First-principles data

## Ru substituting for Cu at the (101)[010] symmetric tilt grain boundary in θ-CuAl2, 1.08 solute atoms per nm²
r2SCAN meta-GGA results
remark: not checked against measurements; a lower structure of the clean boundary exists
minimum E_seg with respect to an equivalent bulk CuAl2 site (negative if bound): -0.27 eV